{"formula": "rhombohedral ZnSnO3 (zinc metastannate)", "sg": "R32", "xc": "rigid-ion Morse (force field)", "volume [Å³ per atom]": 11}